Cs2CeAg2Te4 (space group C2/m, monoclinic); r2SCAN + spin-orbit coupling; valence spin splitting: 0.00 meV; valence spin splitting coefficient α: 0.00 eV Å; conduction spin splitting: 0.00 meV; conduction spin splitting coefficient α: 0.00 eV Å
monoclinic TlAsBr$_3$ (space group #12); r2SCAN + spin-orbit coupling; valence spin splitting: 0.00 meV; valence spin splitting coefficient α: 0.00 eV Å; conduction spin splitting: 0.00 meV; conduction spin splitting coefficient α: 0.00 eV Å
monoclinic ZnH$_2$C$_4$O$_4$ (space group #15); r2SCAN + spin-orbit coupling; valence spin splitting: 0.00 meV; valence spin splitting coefficient α: 0.00 eV Å; conduction spin splitting: 0.00 meV; conduction spin splitting coefficient α: 0.00 eV Å
AuGaI2Br2 (space group P1); r2SCAN + spin-orbit coupling; valence spin splitting: 19 meV; valence spin splitting coefficient α: 0.22 eV Å; conduction spin splitting: 21 meV; conduction spin splitting coefficient α: 0.27 eV Å
monoclinic CsBeCl$_3$ (space group #12); r2SCAN + spin-orbit coupling; valence spin splitting: 0.00 meV; valence spin splitting coefficient α: 0.00 eV Å; conduction spin splitting: 0.00 meV; conduction spin splitting coefficient α: 0.00 eV Å
rhombohedral CsK$_2$Cu$_3$As$_2$ (space group #166); r2SCAN + spin-orbit coupling; valence spin splitting: 0.00 meV; valence spin splitting coefficient α: 0.00 eV Å; conduction spin splitting: 0.00 meV; conduction spin splitting coefficient α: 0.00 eV Å
KAgMgBr4 (space group P21/m); r2SCAN + spin-orbit coupling; valence spin splitting: 0.00 meV; valence spin splitting coefficient α: 0.00 eV Å; conduction spin splitting: 0.00 meV; conduction spin splitting coefficient α: 0.00 eV Å
monoclinic NaCd$_2$ScCl$_8$ (space group #10); r2SCAN + spin-orbit coupling; valence spin splitting: 0.00 meV; valence spin splitting coefficient α: 0.00 eV Å; conduction spin splitting: 0.00 meV; conduction spin splitting coefficient α: 0.00 eV Å
Al3Si2O7(OH)3 (space group P-1); r2SCAN + spin-orbit coupling; valence spin splitting: 0.00 meV; valence spin splitting coefficient α: 0.00 eV Å; conduction spin splitting: 0.00 meV; conduction spin splitting coefficient α: 0.00 eV Å
monoclinic C$_5$H$_{10}$F$_2$N$_2$ (space group #15); r2SCAN + spin-orbit coupling; valence spin splitting: 0.00 meV; valence spin splitting coefficient α: 0.00 eV Å; conduction spin splitting: 0.00 meV; conduction spin splitting coefficient α: 0.00 eV Å
monoclinic Li$_2$CaGeBr$_6$ (space group #15); r2SCAN + spin-orbit coupling; valence spin splitting: 0.00 meV; valence spin splitting coefficient α: 0.00 eV Å; conduction spin splitting: 0.00 meV; conduction spin splitting coefficient α: 0.00 eV Å
orthorhombic La$_4$O$_4$Se$_3$ (space group #38); r2SCAN + spin-orbit coupling; valence spin splitting: 4 meV; conduction spin splitting: 0.00 meV; conduction spin splitting coefficient α: 0.13 eV Å
monoclinic KVO$_3$ (space group #11); r2SCAN + spin-orbit coupling; valence spin splitting: 0.00 meV; valence spin splitting coefficient α: 0.00 eV Å; conduction spin splitting: 0.00 meV; conduction spin splitting coefficient α: 0.00 eV Å
Hg3Ta2(SO4)F10 (space group Fdd2); r2SCAN + spin-orbit coupling; valence spin splitting: 0.00 meV; conduction spin splitting: 0.00 meV; conduction spin splitting coefficient α: 0.10 eV Å
orthorhombic LiCeYS$_4$ (space group #74); r2SCAN + spin-orbit coupling; valence spin splitting: 0.00 meV; valence spin splitting coefficient α: 0.00 eV Å; conduction spin splitting: 0.00 meV; conduction spin splitting coefficient α: 0.00 eV Å
monoclinic Si (space group #11); r2SCAN + spin-orbit coupling; valence spin splitting: 0.00 meV; valence spin splitting coefficient α: 0.00 eV Å; conduction spin splitting: 0.00 meV; conduction spin splitting coefficient α: 0.00 eV Å
orthorhombic RbBa$_2$TaO$_5$ (space group #71); r2SCAN + spin-orbit coupling; valence spin splitting: 0.00 meV; valence spin splitting coefficient α: 0.00 eV Å; conduction spin splitting: 0.00 meV; conduction spin splitting coefficient α: 0.00 eV Å
triclinic C$_{26}$H$_{46}$Si$_2$ (space group #2); r2SCAN + spin-orbit coupling; valence spin splitting: 0.00 meV; valence spin splitting coefficient α: 0.00 eV Å; conduction spin splitting: 0.00 meV; conduction spin splitting coefficient α: 0.00 eV Å
orthorhombic Ti$_3$GeO$_8$ (space group #21); r2SCAN + spin-orbit coupling; valence spin splitting: 0.00 meV; conduction spin splitting: 0.00 meV
tetragonal Sr$_2$AgCuSe$_2$F$_2$ (space group #115); r2SCAN + spin-orbit coupling; valence spin splitting: 0.00 meV; conduction spin splitting: 0.00 meV
orthorhombic Te$_2$Se (space group #58); r2SCAN + spin-orbit coupling; valence spin splitting: 0.00 meV; valence spin splitting coefficient α: 0.00 eV Å; conduction spin splitting: 0.00 meV; conduction spin splitting coefficient α: 0.00 eV Å
Tl2Se3 (space group C2/c); r2SCAN + spin-orbit coupling; valence spin splitting: 0.00 meV; valence spin splitting coefficient α: 0.00 eV Å; conduction spin splitting: 0.00 meV; conduction spin splitting coefficient α: 0.00 eV Å
orthorhombic Ba$_2$BeP$_2$ (space group #72); r2SCAN + spin-orbit coupling; valence spin splitting: 0.00 meV; valence spin splitting coefficient α: 0.00 eV Å; conduction spin splitting: 0.00 meV; conduction spin splitting coefficient α: 0.00 eV Å
monoclinic YSiSe$_3$ (space group #14); r2SCAN + spin-orbit coupling; valence spin splitting: 0.00 meV; valence spin splitting coefficient α: 0.00 eV Å; conduction spin splitting: 0.00 meV; conduction spin splitting coefficient α: 0.00 eV Å